First-principles data

- Bi$_8$Te$_3$ (R$\bar{3}$m, no. 166), -1.5% biaxial strain in the (0001) plane, other dimensions held: GFN1-xTB (tight binding) energy difference ΔE with respect to the unstrained lattice 7.225 meV/atom, mean in-plane stress (negative in compression) -2.432 GPa
- HfSiO4 (I41/amd), +1.5% uniaxial strain along [110]: PET-OMAD-S (machine-learned potential) energy difference ΔE with respect to the unstrained lattice 1.238 meV/atom, σ (uniaxial, tension positive) 2.466 GPa
- TiRh7 (Fm-3m), +2% biaxial strain in the (110) plane: SevenNet-l3i5 (machine-learned potential) energy difference ΔE with respect to the unstrained lattice 14.14 meV/atom, mean in-plane stress (negative in compression) 7.679 GPa
- Cu$_8$Ge (I4/mmm, no. 139), +1% biaxial strain in the (001) plane: PET-MAD-S 1.6 (machine-learned potential) energy difference ΔE with respect to the unstrained lattice 0.808 meV/atom, mean in-plane stress (negative in compression) 1.054 GPa
- LaYAl$_2$O$_6$ (Imm2, no. 44), +0.8% uniaxial strain along [100]: r²SCAN energy difference ΔE with respect to the unstrained lattice 0.659 meV/atom, σ (uniaxial, tension positive) 2.739 GPa
- C$_{14}$H$_{10}$N$_4$O$_4$ (P$\bar{1}$, no. 2), -2.4% uniaxial strain along [100]: rVV10 energy difference ΔE with respect to the unstrained lattice 0.196 meV/atom, σ (uniaxial, tension positive) -0.302 GPa
- Pd$_3$Si$_4$ (C2/m, no. 12), +1% biaxial strain in the (001) plane: GGA-PBEsol (remark: doubtful) energy difference ΔE with respect to the unstrained lattice 1.560 meV/atom
- In$_4$P$_2$BiSb (Pmm2, no. 25), -1.5% uniaxial strain along [100]: AM05 (remark: doubtful: the k-mesh, or the interpolation on it, may be too coarse) energy difference ΔE with respect to the unstrained lattice 1.415 meV/atom, σ (uniaxial, tension positive) -0.903 GPa
- YIrAgAl$_5$ (C2/m, no. 12), -2% uniaxial strain along [010]: SevenNet-0 (machine-learned potential) energy difference ΔE with respect to the unstrained lattice 1.205 meV/atom, σ (uniaxial, tension positive) -1.006 GPa
- InGa$_4$AlN$_6$ (P3, no. 143), -1% uniaxial strain along [0001]: r²SCAN+D3(BJ) energy difference ΔE with respect to the unstrained lattice 1.207 meV/atom, σ (uniaxial, tension positive) -3.186 GPa
- Al$_3$GaBP$_5$ (Cm, no. 8), +1% uniaxial strain along [001]: PET-OMat-S+D3(BJ) (machine-learned potential) energy difference ΔE with respect to the unstrained lattice 0.664 meV/atom, σ (uniaxial, tension positive) 1.148 GPa
- WCo$_2$Ni (P4/mmm, no. 123), +2.4% uniaxial strain along [001]: SevenNet-0 (machine-learned potential) energy difference ΔE with respect to the unstrained lattice 3.423 meV/atom, σ (uniaxial, tension positive) 3.908 GPa
- C4H5NO4Se (P-1), +2.4% uniaxial strain along [010]: HSE06+D3(BJ) (remark: doubtful: a label or description may not fit the structure that was computed) energy difference ΔE with respect to the unstrained lattice 0.035 meV/atom, σ (uniaxial, tension positive) 0.121 GPa
- Cr$_5$NiTe$_8$ (P2/m, no. 10), -0.5% biaxial strain in the (001) plane: MACE-MPA-0 (machine-learned potential) energy difference ΔE with respect to the unstrained lattice 0.304 meV/atom, mean in-plane stress (negative in compression) -0.409 GPa
- Ga$_3$AlPAs$_3$ (Pmm2, no. 25), +1.5% uniaxial strain along [100]: GGA-PBEsol energy difference ΔE with respect to the unstrained lattice 1.683 meV/atom, σ (uniaxial, tension positive) 1.689 GPa
- Zr$_2$AgNi$_3$In$_2$ (P$\bar{4}$m2, no. 115), -3% uniaxial strain along [001]: PET-OMat-S (machine-learned potential) energy difference ΔE with respect to the unstrained lattice 2.633 meV/atom, σ (uniaxial, tension positive) -1.770 GPa